Calculated properties

We ran ωB97M-V/SMD//B3LYP-D4 on the fourth transition state in the aqueous cleavage of the Si-N bond of Si(NH2)2F-N(SiH3)2 (a cluster model of silicon nitride) by H2PO4⁻ (3 further explicit waters, etchant at 1 mol/L, associative path; at this point: H transfer) and found that its Si(central)–N(leaving) Wiberg index is 0.49, its intrinsic atomic orbital partial charge on the central silicon atom is 1.78 e and its IAO-derived partial atomic charge on the N being displaced is -1.20 e.
We ran ωB97M-V/SMD//B3LYP-D4 on the first transition state in the aqueous cleavage of the Si-N bond of Si(OSi(OH)3)(OH)2-NHSiH3 (a cluster model of nitride with silica on it) by two HF (3 further explicit waters, etchant at 1 mol/L, its parts already together, associative path; at this point: Si-F forms and H transfer) and found that its Si(central)–N(leaving) Wiberg index is 0.55, its intrinsic atomic orbital partial charge on the central silicon atom is 1.90 e, its IAO-derived partial atomic charge on the N being displaced is -0.97 e and its WBI(Si–F, forming) is 0.16.